1. ordered Zr0.5Ti0.5VN2 (R-3m, rhombohedral): GGA-PBEsol elastic constant C33 493.7 GPa, elastic constant C44 208.3 GPa, Poisson's ratio (Hill average) 0.267
2. ScPtNiGa (P-6m2, hexagonal): GGA-PBEsol elastic constant C33 228.8 GPa, elastic constant C44 47.78 GPa, Poisson's ratio (Hill average) 0.359, longitudinal speed of sound in a polycrystal 4.621 km/s, transverse speed of sound in a polycrystal 2.170 km/s, elastic Debye temperature 291.8 K